Simulation summary

Compound	Symmetry	Case	Functional	Remark	Result
amorphous indium gallium zinc oxide with an atomic ratio of In:Ga:Zn = 5:1:3	-	O atom (bonded to 2 In and 1 Ga at 1.85 to 2.12 Å), defect-free, quenched sample 4	LAK on r²SCAN geometries	such values missed their lab check; a learned potential made the glass	¹⁷O QCC (C_Q) 5.50 MHz
gaseous hexamethyldisilazane (SiMe3(NHSiMe3))	-	Si atom (bonded to N and 3 C; one of 2 alike), isolated molecule	r²SCAN+rVV10	-	interatomic distance between bonded Si and N atoms 1.73 Å; interatomic distance between bonded Si and C atoms 1.87 Å
adsorbate-free Co(0001)	-	surface Co atom (bonded to 9 Co, and to O of the adsorbate; 0.2 Å above the adsorbate-free surface's top heavy atom) beside intact adsorbed iPrOH, coverage 1.19 per nm²	PBEsol ΔSCF on r²SCAN+rVV10 geometries	about the mean of a spin-split line	Co 2p3/2 relative binding energy (substrate line set to zero) -0.14 eV
SiO2 (amorphous, 4.1 surface OH per nm²)	-	Si atom (in a molecule with no bond to the surface; bonded to C and 3 Cl) of intact adsorbed Si(nPr)Cl3, coverage 0.69 per nm²	HSE06 ΔSCF on r²SCAN+rVV10 geometries	its lab check passed, but had no case like this; one small patch, and a learned potential made the glass; the surface is metastable, as it has a lower form	BE(Si 2p3/2) relative to E_vac of the surface prior to adsorption (single-line experimental calibration) 108.61 eV; Si 2p3/2 relative binding energy (substrate line set to zero) -0.30 eV
interstitial H near the interface of amorphous HfO2 on amorphous Al2O3	-	2.3 Å into the amorphous HfO2 from interface 2, bonded to 1 O at charge +1, bonded to 2 Hf at charge -1, Fermi level at the VBM of amorphous HfO2, against H2 molecules	r2SCAN	one site in one model; its depth differs with its charge; not checked against measurements	formation energy for a defect charge of -1 3.26 eV
gaseous HfCl4(thf)	-	name: tetrachloro(tetrahydrofuran)hafnium	ωB97X-D3(BJ)	-	shortest centre–ligand Hf–Cl bond distance 2.340 Å; maximum centre-to-ligand Hf–Cl distance 2.363 Å; distance between the hafnium and oxygen atoms 2.284 Å; smallest angle between two Hf–Cl bonds at the same Hf atom 97 °; largest ∠Cl–Hf–Cl 119 °; smallest chlorine–hafnium–oxygen angle 82 °
amorphous Ga2O3	-	O atom (neighbours Ga at 1.84 Å (which has 4 O), Ga at 1.87 Å (4 O), Ga at 2.01 Å (5 O)), defect-free, quenched sample 4, 1 eV broadening, energy scale calibrated to ZnO's measured peak	LAK with a full core hole on r²SCAN geometries	such values missed their lab check; a learned potential made the glass	E_onset (O K-edge, σ = 0.25 Mb) 532.65 eV; intensity-weighted mean energy of the O K-edge absorption (528–548 eV) 539.20 eV; energy position of peak 1 of 3 in the O K-edge X-ray absorption near-edge structure 534.2 eV; O K-edge absorption peak energy (2nd of 3 peaks) 539.1 eV; O K-edge absorption peak energy (3rd of 3 peaks) 546.0 eV
H2 on Si-terminated Mo3Si(110)	-	-	detailed balance with unit sticking on rev-vdW-DF2	this method missed its lab check on binding energies	log10 of the thermal desorption rate constant k_des in s⁻¹ at 200 °C 11.6; log10 of the thermal desorption rate constant k_des in s⁻¹ at 300 °C 12.2; log10 of the thermal desorption rate constant k_des in s⁻¹ at 400 °C 12.5
wurtzite GaN with Zn on 8.33% of the cation sites and Nb on 4.17% of the cation sites	-	stress-free, one quasi-random Ga42Zn4Nb2N48 cell, uniform polarization reversal through the layered hexagonal structure	r2SCAN	the same calculation in r2SCAN+rVV10 missed its lab check; real films switch at far lower fields	intrinsic coercive field for forward switching, from the steepest slope of the energy path 32.5 MV/cm; backward intrinsic coercive field (maximum-slope estimate from the switching path) 33.3 MV/cm
interstitial N at the coincidence interface of Al3Sc(111) with Si-terminated 3C-SiC(111)	-	one solute atom per 1.16 nm², matched at 4:13 surface cells, rotated by 13.9°, SiC strained by 4.1% and 4.1%	r2SCAN	this method missed its lab check; an idealized interface, with no sites tried inside the SiC; the conductor would break within itself first; includes a transfer of charge that parted faces wouldn't have	Rice-Wang embrittlement energy per solute atom, signed negative for embrittlers and positive for cohesion enhancers, solute ending up on the SiC fracture surface 1.58 eV; solute effect on work of separation, ΔW_sep per unit area, solute on the SiC cleavage surface 0.22 J m-2
gas-phase dissociative electron attachment e⁻ + InH(NMe3) → InH⁻ + NMe3	-	-	r²SCAN-D4//ωB97X-D3(BJ)	not checked against measurements	reaction threshold energy from thermochemistry at 0 K 0.12 eV
a free-standing (-111) film of 3 cation layers cut from monoclinic (P21/c) Hf0.5Zr0.5O2	-	Hf and Zr in alternate planes, with 4 × (O replaced by 2 F) on each face per 44 Å² cell	one-shot HSE06 on r²SCAN+rVV10 orbitals and geometries	not checked against measurements; the k-mesh can miss a band edge	E_vac − E_VBM averaged over both surfaces 10.74 eV; average electron affinity (EA) of the top and bottom surfaces 4.59 eV; computed VBM–CBM gap (counting any surface states) 6.15 eV
bare α-Al2O3(0001)	-	intact adsorbed CF3COOH, coverage 0.73 per nm²	r²SCAN on r²SCAN+rVV10 geometries	at best metastable, as a reacted form is lower; a bond of the surface opens	E_vac(with adsorbate) − E_vac(without adsorbate) 0.63 eV
Pt	Fm-3m	free-standing 1.72 nm diameter [110] nanowire, 43 atoms per repeat, 300 K, current along the wire, by projection on atomic spheres	PBEsol	the k-mesh may miscount a channel	fraction of the ballistic conductance carried by undercoordinated atoms 40.0 %
TiN(111), with a full layer of NH in the places of the next N	-	reaction N-H* + MoCl5 → N-MoCl4* + HCl, 0.93 nm² cell, gas at 10 Pa	transition-state theory on rev-vdW-DF2//r²SCAN+rVV10	this method missed its lab check on sticking probabilities; a lower path may exist; crowded by its periodic images; the adsorbed molecule is an ion	E_a(from adsorbed state, 250 °C) in the Arrhenius rate law 1.47 eV; lg(k/s⁻¹) for the reaction starting from the adsorbed state, 250 °C -2.3
doubly H-occupied O vacancy in amorphous indium gallium zinc oxide (In:Ga:Zn = 3:1:1)	-	Fermi level at the conduction band minimum, against ½O2 and ½H2	DD-PBE0	a learned potential made the glass; not checked against measurements	standard deviation of the defect formation energy across sites (q = +2) 0.63 eV; standard deviation of the defect formation energy across sites (q = 0) 0.60 eV
α-AlF3(01-12) + 1 AlF3	-	reaction AlH* + F* + SiH4(g) → AlH2* + SiH3F(g) at the added Al atom (originally bonded to 5 F), 1.92 nm² cell	RPBE//r²SCAN+rVV10	not checked against measurements; a state may be metastable	reaction energy of ligand uptake 0.90 eV
gas-phase reaction Sn(CH2tBu)Cl3 → SnCl3 + CH2tBu	-	-	CCSD(T)//PBE0-D3(BJ)	-	bond dissociation energy at 298 K (as an enthalpy) 289.1 kJ/mol
hydrogenated amorphous silicon carbonitride (SiCN:H) with 39% H (modelled as Si36N22C28H54)	-	reaction Si-CH3 + NH3 → Si-NH2 + CH4 of one molecule with one Si-CH3 bond, at one 1.87 Å bond picked for a low transition state, with the attacked Si bonded to 2 N and 2 C, and the leaving C to 3 H and 1 Si at angles of 109°, 110° and 114° to the bond, with the molecule beside it, before it reacts	r²SCAN+rVV10	the glass is a bond-switching model	net atomic charge on the attacked Si (Bader) 2.91 e; q_Bader(leaving C) -0.71 e; atoms-in-molecules (AIM) net charge of the molecule's nitrogen -1.23 e; Bader charge of the transferred hydrogen 0.37 e
clean ruthenium (0001) surface	-	reaction Hf(NMe2)4 → Hf(NMe2)3* + NMe2* (Hf(NMe2)4 = tetrakis(dimethylamido)hafnium) at a full inhibitor layer of butanal (bound by butanal → C4H7O* + ½ H2; 3.8 per nm²), 1.57 nm² cell, gas at 10 Pa	transition-state theory on rev-vdW-DF2//r²SCAN+rVV10	not checked against measurements; the inhibitors move aside, over an unknown barrier; the product can fall back, so it assumes a further step that takes 1 s; with estimated vibrations	log10 of the site-normalized net reaction rate in s⁻¹ at 150 °C, with competing channels neglected -34.0; log10 of the site-normalized net reaction rate in s⁻¹ at 250 °C, with competing channels neglected -31.3; log10 of the site-normalized net reaction rate in s⁻¹ at 350 °C, with competing channels neglected -29.5
amorphous In2O3	-	In atom (bonded to 6 O; 2.94 Å from the defect) at interstitial H (charge +1; as a hydroxyl; nearest metals In at 2.9 Å, In at 2.9 Å, In at 2.9 Å, In at 3.1 Å and In at 3.1 Å)	r2SCAN	such values missed their lab check, which had only other elements; a learned potential made the glass	¹¹⁵In NMR quadrupolar coupling parameter C_Q -247 MHz; EFG asymmetry parameter η 0.19
the reaction MoO2(NH3)* → MoO2* + NH3* on Mo/N-terminated β-Mo2N(001)	-	-	r²SCAN+rVV10//rev-vdW-DF2	the same calculation in rev-vdW-DF2 missed its lab check	E_a from the adsorbed reactant 0.69 eV
Ti(CH2)(CH3) adsorbed on Si-terminated TiSi2(111) (Strukturbericht C54)	-	-	rev-vdW-DF2	this method missed its lab check	formation energy E_f with respect to solid titanium and gaseous CH4 and H2 0.77 eV
an antiparallel bilayer of PtS2 sliding from AbC AcB to AbC BaC stacking	-	under a vertical pressure of 4 GPa, sites lettered from the bottom, anions in capitals	LDA	not checked against measurements	monolayer C11^2D 89.9 N/m; monolayer C12^2D 24.9 N/m
elementary step Rh(CH2CHCH2)2* → Rh(CH2CHCH2)* + CH2CHCH2* on RhAl(110) with mixed Al/Rh termination	-	-	harmonic transition-state theory on optB88-vdW//rev-vdW-DF2	the same calculation in rev-vdW-DF2 missed its lab check on barriers	200 °C forward rate constant, log10(k/s⁻¹) 8.4; 300 °C forward rate constant, log10(k/s⁻¹) 9.4; 400 °C forward rate constant, log10(k/s⁻¹) 10.1; log10 of the reverse rate coefficient in s⁻¹ per surface site at 300 °C, for unit coverages of the reacting species 8.6
IrF5* → IrF4* + F* on Ir(111)	-	-	harmonic transition-state theory on r²SCAN+rVV10//rev-vdW-DF2	the same calculation in rev-vdW-DF2 missed its lab check on barriers; further bonds break past the saddle	200 °C forward rate constant, log10(k/s⁻¹) 7.7; 300 °C forward rate constant, log10(k/s⁻¹) 8.6; 400 °C forward rate constant, log10(k/s⁻¹) 9.3; log10 of the reverse rate coefficient in s⁻¹ per surface site at 300 °C, for unit coverages of the reacting species 6.3
an isolated pair of neutral S atoms	-	lowest electronic state found, classical scattering by the repulsive part of the potential, by centre-of-mass energy	scalar-relativistic ωB97M-V	not checked against measurements	elastic momentum-transfer cross section Q_m at 100 eV 3.18 Å²; elastic momentum-transfer cross section Q_m at 300 eV 1.76 Å²; elastic momentum-transfer cross section Q_m at 1000 eV 0.773 Å²; elastic momentum-transfer cross section Q_m at 3000 eV 0.327 Å²
gaseous [GaH3]2	-	name: gallium trihydride dimer	B2GP-PLYP-D3(BJ)//ωB97X-D3(BJ)	-	IP_vert 11.00 eV
otherwise H-covered Si(001)-2×1	-	reaction Si3H8(g) → SiH(SiH3)2* + H* (dissociative adsorption) at the two atoms of one dimer (bare Si and bare Si), 2.36 nm² cell	r²SCAN+rVV10	this method missed its lab check on barriers	forward reaction barrier from the adsorbed state 0.25 eV; transition state energy with respect to the isolated reactants -0.35 eV; energy barrier of the reverse step 2.34 eV; E_a,overall (largest energy increase from any state to a later one) 0.25 eV
zircon-type HfSiO4	-	N-H pair (N_O–H_i), charge +1, spin 1/2, about C1 symmetry, nucleus: H with 1 N at 1.03 Å and 1 Hf at 2.55 Å, part of the defect, 1.03 Å from the atom with the most spin	HSE06	this charge is never the stable one	¹H isotropic hyperfine coupling constant -46.9 MHz; axial component b of the ¹H hyperfine tensor (with A∥ = a + 2b) 25.7 MHz; site spin magnetisation (Voronoi-cell integration) 0.033 electrons; integrated s spin density inside the atomic PAW sphere -0.011 electrons; integrated p spin density inside the atomic PAW sphere 0.005 electrons
4H-SiC	-	F-Ga pair (FC–GaSi), 4H polytype, charge 0, Cs symmetry	PBEsol at r²SCAN's lattice	-	F–Si bond length at the defect 1.671 Å
shorted capacitor of polar (Pca21) Hf0.5Zr0.5O2 (001) on Ti-ended TiN(111) and under W(110)	-	8 cation planes thick, ordered alloy, rock-salt TiN and bcc W strained to fit the film, abrupt single-domain model, polarization counted from cubic fluorite, polarized away from the top interface	TASK on r²SCAN+rVV10 geometries	the same calculation in HSE06 missed its lab check; the film became distorted at an interface	φ_Bn at the interface where P points from the electrode into the film 1.63 eV; electron Schottky barrier height with polarization pointing toward the interface 0.63 eV; p-type SBH (polarization away from the interface) 3.67 eV; depth of the valence-band maximum below the electrode Fermi level (P toward the interface) 4.67 eV